{"compound": "Ga5PAs4", "space_group": "I-4", "method": "optB88-vdW", "orientationally averaged effective hole mass (harmonic average) [mₑ]": 0.082}
{"compound": "Na₂PbGeS₄", "space_group": "I-42m", "method": "DFT-r2SCAN", "orientationally averaged effective hole mass (harmonic average) [mₑ]": 1.000, "Γ-point frequency of the computational cell's topmost phonon branch [cm^-1]": 380.3}